Calculations on thortveitite-type yttrium disilicate (+0.8% [001] uniaxial strain) with HSE06@PBE yield a theoretical band-gap energy of 6.59 eV.
With LDA, we obtain for rhombohedral Ge₂Bi₂Te₅ in R3m, #160 a theoretical band-gap energy of 0.21 eV.
Calculations on a sheet of InTeI (+1.5% uniaxial strain along a shortest lattice vector) with HSE06@PBE yield a theoretical band-gap energy of 2.69 eV.
Calculations on Hf3ZrS8 in I-42m with PBE yield a theoretical band-gap energy of 1.10 eV.